Computed values

[optB86b-vdW on r2SCAN geometries] zirconium [P63/mmc], iridium diffusion by exchange with a vacancy, replacing zirconium, with a zirconium-site vacancy as its partner (remark: not checked against measurements): barrier to migration parallel to the (001) plane = 1.01 eV, upper bound on the 3D migration barrier = 1.08 eV, highest saddle-point energy for solute jumps, relative to the most stable solute–vacancy pair = 1.01 eV, solute–vacancy binding energy (positive = attractive) = 0.29 eV
[harmonic transition-state theory on RPBE//rev-vdW-DF2] the reaction NH3* + F* → NH2* + HF* on Al/Ru-terminated RuAl(110): log10 of the forward rate constant in s⁻¹ at 200 °C, per site at unit coverages = -0.5, log10 of the forward rate constant in s⁻¹ at 300 °C, per site at unit coverages = 1.6, log10 of the forward rate constant in s⁻¹ at 400 °C, per site at unit coverages = 3.1, common logarithm of the rate constant of the back reaction in s⁻¹ per site, at 300 °C and unit coverages = 9.0
[r2SCAN] amorphous indium zinc oxide with an atomic In:Zn ratio of 1:2, H atom (of a hydroxyl; nearest O at 1.003 and 1.62 Å; its O has Zn at 1.98 Å (which has 4 O), Zn at 2.07 Å (4 O), Zn at 2.08 Å (4 O)) at interstitial H (charge -1; as a hydroxyl; nearest metals Zn at 2.2 Å, Zn at 2.4 Å, Zn at 2.5 Å, Zn at 2.5 Å and Zn at 2.6 Å) (remark: such values missed their lab check, which had only other elements; a learned potential made the glass; it may ionize in a larger cell; metals trap two of the electrons, and in HSE06 such forms are almost never as stable as charge +1; includes a lasting rearrangement of the glass): ²H NMR quadrupolar coupling parameter C_Q = 0.179 MHz, EFG asymmetry parameter η = 0.08
[PBEsol on HSE06 geometries] ordered Hf0.5Zr0.5O2 [Pc], chromium-on-hafnium substitution, polar orthorhombic phase, Hf and Zr in alternate (001) planes, charge -2, spin 2, about C1 symmetry, nucleus: O with 2 Zr at 2.06 to 2.18 Å and 1 Hf at 2.11 Å, 2.5 Å from the atom with the most spin: ¹⁷O isotropic hyperfine coupling constant = -7.98 MHz, electron–nuclear dipolar coupling constant T for ¹⁷O (A∥ = A_iso + 2T) = -1.01 MHz, spin-up minus spin-down electron count in the atom's Voronoi cell = 0.044 electrons
[r2SCAN molecular dynamics] aluminum trifluoride, Al recoil, α-AlF3, 6 F neighbours, 176-atom supercell at 0 K, PKA direction [-0.28 1 -0.72 -0.28], 24° from the closest bond direction, impact parameter 0.8 Å with the F atom 1.6 Å ahead: maximum PKA displacement at a recoil energy of 42.8 eV = 4.53 Å, maximum PKA displacement at a recoil energy of 51.4 eV = 5.09 Å, maximum PKA displacement at a recoil energy of 61.6 eV = 5.31 Å, maximum PKA displacement at a recoil energy of 67.5 eV = 5.33 Å, maximum PKA displacement at a recoil energy of 74 eV = 5.02 Å
[HISS] Cl-decorated V_O near the interface between amorphous Al2O3 and monolayer MoS2, depth in a-Al2O3 = 1.5 Å, relative to interface 1 (remark: one site in one model; shallow levels aren't counted): energetically favored charge state across the whole bandgap of monolayer (ML) MoS2 = 1 e
[rev-vdW-DF2] a-InGaZnO4 terminated by OH at an areal density of 6.9 nm⁻², band of the bend of OH bonded to Ga and Ti (the higher in wavenumber of 2 such; one mode per cell) at the reacting site after the step O-H* + TiCl4 → O-TiCl3* + HCl, 1.2 nm² supercell (remark: not checked against measurements; one small patch, and a learned potential made the glass; the product may have lower forms): surface-normal component of the infrared intensity per cell = 22 km/mol
[HSE06] cubic diamond (carbon), oxygen–boron complex (O(C)–B(C)), charge 0, spin 1/2, about Cs symmetry, nucleus: B with 3 C at 1.56 to 1.58 Å and 1 O at 1.58 Å, part of the defect, 2.81 Å from the atom with the most spin (remark: in a test radical the isotropic part was over 25% off the all-electron value): isotropic ¹¹B hyperfine coupling constant = 0.22 MHz, A_dip(¹¹B) (A∥ = A_iso + 2A_dip) = 1.19 MHz
[HSE06 ΔSCF on r2SCAN+rVV10 geometries] hydroxylated α-Al2O3(0001) surface with 15.3 bridging OH groups per nm², C atom (bonded to 3 H and O; one of 4 alike) of intact adsorbed Zr(OMe)4, adsorbed at a surface density of 0.73 × 10¹⁴ per cm² (remark: its lab check passed, but had no case like this): BE(C 1s) relative to E_vac of the surface prior to adsorption (single-line experimental calibration) = 290.12 eV
[r2SCAN+rVV10 on rescaled rev-vdW-DF2 geometries] F adatom on the Al-terminated Al3Ti(110) surface, 1.4 fluorine atoms per square nanometre, energetically most favourable site (remark: the same calculation in rev-vdW-DF2 missed its lab check on pure metals): F adsorption energy, reference gaseous HF minus one-half H2, negative = exothermic = -1.61 eV
[r2SCAN] 4H-SiC [P63mc], Sc on Si's site next to interstitial O, 4H polytype, charge -1, Cs symmetry, local vibrational mode: the 3rd highest of 3, in a phonon gap: fractional contribution to the mode kinetic energy from a C neighbour 1.41 Å away from the O of the defect = 0.28, fraction of the mode's kinetic energy on a nearby Si atom (larger contribution of 2 such atoms) = 0.14, fractional contribution of a nearby silicon atom to the kinetic energy of the mode (lesser of 2 such contributions) = 0.13, kinetic energy distribution (KED) fraction for the O atom in the defect = 0.13, fractional contribution to the mode kinetic energy from a Si neighbour 1.61 Å away from the O of the defect = 0.05, fractional contribution to the mode kinetic energy from a Sc neighbour 1.99 Å away from the O of the defect = 0.04
[r2SCAN] N vacancy with added F near the Si3N4/Si(001) interface, depth in a-Si3N4 = 0.3 Å, relative to interface 1 (remark: one site in one model; the defect moves or rebonds away from this site; includes a wider rearrangement of the stack; its depth differs with its charge; not checked against measurements): EB for F relative to F_i 4.5 Å into a-Si3N4 (EF at Si midgap, EB > 0 bound) = 3.43 eV, Eb (>0 bound) vs. interstitial F at 4.5 Å in a-Si3N4, EF = E_CBM(Si) = 2.67 eV